DFT results

Q: What does vdW-DF3-opt2 give for skutterudite CeFe4P12?
A: The m_spin(Ce) is 0.00 μ_B.